formula	functional	TS Ti···N distance (bond cleavage) [Å]	transition-state imaginary-mode wavenumber with immobile slab atoms, sign dropped [cm-1]	transition-state net Bader charge of the adsorbate [e]	ZPE(TS) − ZPE(reactant state) [eV]
reaction Ti(N(CH3)2)2(NH)* → Ti(N(CH3)2)2* + NH* on N/Ti-terminated TiN(100)	rev-vdW-DF2	3.29	40	-0.81	-0.01